Computed values

O-covered Ir(111) (0.25 ML, fcc sites, 2×2), surface O atom (bonded to Ir, and to C and Al of the adsorbate; 0.9 Å above the adsorbate-free surface's top heavy atom) beside reacted AlEt3 (split into C4H10Al (on Ir and O) and C2H5 (on O)), coverage 0.98 per nm² | r2SCAN+rVV10 (remark: other products may be lower) | d(O–Ir): 2.15 Å | d(O–C_ads): 1.43 Å | d(O–Al_ads): 1.79 Å
gaseous HfCpF, name: (cyclopentadienyl)fluorohafnium | ωB97M-V//ωB97X-D3(BJ) (remark: spin-contaminated) | Eel(S = 1) − Eel(S = 0): 0.28 eV